First-principles data

Ni2SeY2 in R-3m, no. 166
functional: DFT-r2SCAN
compression modulus: 92 GPa

Cd3Te2S in P3m1
functional: DFT-r2SCAN
compression modulus: 45 GPa